First-principles data

Within ωB97M-V/SMD//B3LYP-D4, the aqueous oxidation of the Si-H bond of Si-H at a corner of a ten-atom cage cut from silicon and capped with H, as on a (111) face (a cluster model of silicon) by H2O2 with F⁻ (3 further explicit waters, etchant at 1 mol/L, its parts already together, multistep oxidation) (remark: this method missed its lab check; the change with temperature is unreliable) is found to have a Gibbs energy barrier at 80 °C (largest rise from the reactants or any minimum reached first) of 141.9 kJ/mol and a log10 of the Eyring rate per bond in s⁻¹ (80 °C, 1 mol/L of preassociated etchant) of -8.1.

Within ωB97M-V/SMD//B3LYP-D4, the cleavage of the In–N bond by HCl in water for the InF2(H2O)-NHIn(OH)2(H2O) cluster model of InN (3 further explicit waters, etchant at 1 mol/L, its parts already together, a path on which the metal first binds the new group) (remark: this method missed its lab check; the change with temperature is unreliable; the metal has fewer neighbors than in many solids, so may react far more easily than its film; the metal may hold too few waters; ωB97M-V's barriers on metals are below measured ones; forms with a further bridge, which can be much lower, were left out) is found to have a Gibbs energy barrier at 80 °C (largest rise from the reactants or any minimum reached first) of 77.1 kJ/mol and a log10 of the Eyring rate per bond in s⁻¹ (80 °C, 1 mol/L of preassociated etchant) of 1.5.

the aqueous cleavage of the Zr-O bond of ZrF3-OSi(OH)3 (a cluster model of a silicate of Zr) by acid hydrolysis with H3O⁺ (3 further explicit waters, etchant at 1 mol/L, hydrolysis) was studied in ωB97M-V/SMD//B3LYP-D4 (remark: this method missed its lab check; the change with temperature is unreliable; B3LYP-D4 and ωB97M-V disagree, so the saddle may be misplaced; the metal has fewer neighbors than in many solids, so may react far more easily than its film; the metal may hold too few waters; ωB97M-V's barriers on metals are below measured ones; forms with a further bridge, which can be much lower, were left out), where its Gibbs energy barrier at 80 °C (largest rise from the reactants or any minimum reached first) equals 5.0 kJ/mol, its log10 of the Eyring rate per bond in s⁻¹ (80 °C, 1 mol/L of etchant) equals 12.1, its Gibbs energy barrier at 160 °C (largest rise from the reactants or any minimum reached first) equals 5.5 kJ/mol and its log10 of the Eyring rate per bond in s⁻¹ (160 °C, 1 mol/L of etchant) equals 12.3.

the oxidation of the Ge–Si bond in the SiGe cluster model Ge(OH)3-SiH3 by HO2⁻ in water (3 further explicit waters, etchant at 1 mol/L, multistep oxidation) was studied in ωB97M-V/SMD//B3LYP-D4 (remark: this method missed its lab check; the change with temperature is unreliable; ωB97M-V's barriers for Ge and SiGe are far above those from measured etch rates), where its Gibbs energy barrier at 80 °C (largest rise from the reactants or any minimum reached first, even off the path) equals 78.8 kJ/mol.

the wet-etch step in which aqueous OH⁻ breaks the Al-As bond of the AlAs cluster model Al(OH)2(H2O)-AsH2 (3 further explicit waters, etchant at 1 mol/L, hydrolysis) was studied in ωB97M-V/SMD//B3LYP-D4 (remark: this method missed its lab check; the change with temperature is unreliable; the metal has fewer neighbors than in many solids, so may react far more easily than its film; the metal may hold too few waters; ωB97M-V's barriers on metals are below measured ones), where its Gibbs energy barrier at 80 °C (largest rise from the reactants or any minimum reached first) equals 21.7 kJ/mol and its log10 of the Eyring rate per bond in s⁻¹ (80 °C, 1 mol/L of etchant) equals 9.7.

the aqueous cleavage of the Sn-O bond of Sn(CH3)(OH)2-OSn(OH)2CH3 (a cluster model of a tin-oxo resist) by water (3 further explicit waters, in pure water, hydrolysis) was studied in ωB97M-V/SMD//B3LYP-D4 (remark: this method missed its lab check; the change with temperature is unreliable; the metal has fewer neighbors than in many solids, so may react far more easily than its film; the metal may hold too few waters; ωB97M-V's barriers on metals are below measured ones; forms with a further bridge, which can be much lower, were left out), where its Gibbs energy barrier at 80 °C (largest rise from the reactants or any minimum reached first) equals 20.3 kJ/mol, its log10 of the Eyring rate per bond in s⁻¹ (80 °C, in pure water) equals 9.9, its Gibbs energy barrier at 160 °C (largest rise from the reactants or any minimum reached first) equals 29.6 kJ/mol and its log10 of the Eyring rate per bond in s⁻¹ (160 °C, in pure water) equals 9.4.

the aqueous reaction of H3PO4 plus H3O⁺ with B(OH)F-OSi(OH)3 (a cluster representing borosilicate glass) that breaks the B-O bond (3 further explicit waters, etchant at 1 mol/L, its parts already together, associative path) was studied in ωB97M-V/SMD//B3LYP-D4 (remark: this method missed its lab check; the change with temperature is unreliable), where its Gibbs energy barrier at 80 °C (largest rise from the reactants or any minimum reached first) equals 64.3 kJ/mol, its log10 of the Eyring rate per bond in s⁻¹ (80 °C, 1 mol/L of preassociated etchant) equals 3.4, its Gibbs energy barrier at 160 °C (largest rise from the reactants or any minimum reached first) equals 80.6 kJ/mol and its log10 of the Eyring rate per bond in s⁻¹ (160 °C, 1 mol/L of preassociated etchant) equals 3.2.

Within ωB97M-V/SMD//B3LYP-D4, Zr-O cleavage by aqueous HO2⁻ (O-O bond preserved) in a Zr(OH)3-OZr(OH)3 cluster representing ZrO2 (3 further explicit waters, etchant at 1 mol/L, a path on which the metal first binds the new group) (remark: this method missed its lab check; the change with temperature is unreliable; the metal has fewer neighbors than in many solids, so may react far more easily than its film; the metal may hold too few waters; ωB97M-V's barriers on metals are below measured ones; forms with a further bridge, which can be much lower, were left out) is found to have a Gibbs energy barrier at 80 °C (largest rise from the reactants or any minimum reached first) of 43.5 kJ/mol and a log10 of the Eyring rate per bond in s⁻¹ (80 °C, 1 mol/L of etchant) of 6.4.